Computed values

transition-state theory on rev-vdW-DF2//r2SCAN+rVV10 (no better than guessing on published processes) predicts that the initial uptake of MoCl5 after the inhibitor pyridine (100 Pa; a full layer wherever it stays) on bare TiN(100) versus amorphous SiO2 with 4.1 OH per nm² (precursor at 10 Pa) (remark: this method missed its lab check on sticking probabilities; first steps on ideal surfaces, not a film's selectivity; one patch of a glass that a learned potential made; the limits are for a further step that takes 1 s or no time; the slab has a lower form; this approach missed its lab check on selectivity; uptake on SiO2 may be too low; uptake on TiN(100) may be too high) has a log₁₀ of uptake rate on TiN(100) over SiO2 (lower limit, 400 °C) of -3.1 and an upper limit of the common logarithm of the ratio of the uptake rate on the (100) surface of TiN to that on SiO2 at 400 °C of 2.5.